DFT results

LaCuO3(100) surface [P2_1/c], t_film = 12.8 Å | DFT-HSE06 | ionization potential (IP) 5.40 eV
L21 Co2FeSi, substitutional germanium on the iron site, 1-in-8 replacement | DFT-PBEsol | electronic density of states near the Fermi level (within about 0.4 eV) 1.091 states/eV per atom | electron spin polarization in an energy window around EF -66.55 % | net magnetic moment of the simulation cell (spin only) 38.53 Bohr magnetons | maximum site-projected spin moment 2.752 Bohr magnetons
RbLi2AcBi2(11-20) surface [P-3m1], t_film = 7.3 Å | DFT-PBEsol | calculated minimum direct band gap 0.454 eV
ordered HfSe1.5Te0.5 [Pm], substitutional antimony on the selenium site (site 2 of 3), 1-in-12 replacement | rVV10 | electronic density of states near the Fermi level (within about 0.4 eV) 0.272 states/eV per atom
Ba2CuZn3Sn4 [P-4m2], neutral zinc vacancy (5-fold site), 30 atoms/cell | DFT-r2SCAN (remark: doubtful) | electronic density of states near the Fermi level (within about 0.4 eV) 0.352 states/eV per atom
Tl2ReBr6 [C2/m] | DD-r2SCANH (remark: not the ground state) | calculated largest energy gap near the Fermi level 2.701 eV | calculated energy gap between occupied and unoccupied states 2.701 eV | maximum site-projected spin moment 2.659 Bohr magnetons
CaY2O4 [Fd-3m] | DFT-HSE06 | formation energy per atom -3.54 eV atom⁻¹
ordered CdSe0.5Te0.5 [P3m1], substitutional bismuth on the cadmium site (next to 1 Se and 3 Te), 1-in-16 replacement | r2SCAN+D3(BJ)-ATM (remark: doubtful: the moment doesn't fit the electron count, so bands are partly filled on this k-mesh) | net magnetic moment of the simulation cell (spin only) 0.778 Bohr magnetons | maximum site-projected spin moment 0.268 Bohr magnetons